AgMg₂InS₄ in I4̄2m, F substitutional on S, under the most favorable growth conditions for the defect | r2SCAN with HSE06 band edges (remark: further charges may be stable) | E_form (EF at midgap): 1.62 eV
K₂NaNiF₆(100) slab in I4/mmm, top layer 2 F, then K₂NaNiF₂ | r2SCAN+U | sphere-integrated magnetic moment of the topmost nickel atoms: 0.91 μ_B
orthorhombic Y2W3O12 in Pbcn, (011) surface, ending in O (out of 3 O) over O, WO, O, O, O, 2 O (out of 3 O) and O, from the bulk band edges | r²SCAN | ionisation energy: 8.7 eV
TmPtSi(100) slab in Pnma, top layer a half-occupied layer of Tm, then Si, Pt, Pt, Si and 2 Tm | r²SCAN | γ_surf: 1.8 J m⁻²
Sr₃SiO in Pnma, N substitutional on Si, under the most favorable growth conditions for the defect | r2SCAN+rVV10 with HSE06 band edges | E_form (EF at midgap): 2.08 eV
rock-salt SrTe in Fm-3m, (110) surface, ending in SrTe over SrTe | r2SCAN+rVV10 | γ_surf: 0.8 J m⁻²
IrSn4 in P3121, (0001) surface, ending in half a plane of Sn over Sn | r²SCAN | γ_surf: 0.9 J m⁻²
C8H4ClN2OTl in P21/c, (001) surface, ending in half a plane of H over Cl | r2SCAN+rVV10 | Δz of surface H (positive away from the slab center): 0.04 Å
FeAl₆(001) slab in Cmcm, top layer a half-occupied layer of Al, then Al | r²SCAN | γ_surf: 1.4 J m⁻²
Ba4TeSe2S in Imma, (001) surface, ending in Ba2SeS over Ba2TeSe, from the bulk band edges | HSE06 | ionisation energy: 4.4 eV
Lu2ZnO4 in C2/m, (100) surface, ending in O over O and Lu | r²SCAN | calculated forbidden gap width at the crystal surface: 3.23 eV
Cr2VTe4 in C2/m, (100) surface, ending in half a plane of V over Te | r²SCAN | work function: 3.9 eV